Computed values

Task: estimate the r2SCAN-D4//ωB97X-D3(BJ) result for the gas-phase ion-pair formation e⁻ + Ru(EtCp)Me(CO)2 → Ru(EtCp)Me(CO)⁻ + CO⁺ + e⁻ (remark: not checked against measurements).
Answer: reaction threshold energy from thermochemistry at 0 K 14.80 eV

Task: estimate the PBEsol result for Ag boundary self-diffusion along the Σ5 (210)[001] symmetrical tilt GB in fcc Ag (remark: the same calculation in r2SCAN missed its lab check).
Answer: Ag vacancy formation energy 0.23 eV and self-interstitial formation energy in Ag 0.33 eV

Task: estimate the transition-state theory on HSE06-D3(BJ)//r2SCAN+rVV10 result for the etch step *OH + *OH → *O + H2O(g) (H2O forming from OH and a neighbouring OH; once the site has reacted with 2 HF) on bare a-HfO₂ (A = 1.19 nm² per surface cell) (remark: not checked against measurements; one patch of a glass that a learned potential made; the initial surface may have a lower form; the products lie above the transition state).
Answer: log10 of the first-order rate constant k (s⁻¹) for crossing the barrier at 25 °C -14.0, log10 of the first-order rate constant k (s⁻¹) for crossing the barrier at 250 °C -2.3 and log10 of the first-order rate constant k (s⁻¹) for crossing the barrier at 600 °C 4.0

Task: estimate the PBEsol ΔSCF on r2SCAN+rVV10 geometries result for a surface Ni atom (bonded to 4 Si, and to N of the adsorbate; 0.2 Å above the adsorbate-free surface's top heavy atom) beside intact adsorbed NF3 on bare (010) surface of NiSi (space group Pnma, b < a and b < c) (adsorbed at a surface density of 0.89 × 10¹⁴ per cm²) (remark: its lab check passed, but had no case like this; the thin slab distorts; the surface is metastable, as it has a lower form; its calibration, in a metal, may not carry over; at best metastable, as a reacted form is lower).
Answer: Ni 2p3/2 core-level binding energy relative to EF (calibrated against one experimental peak) 853.00 eV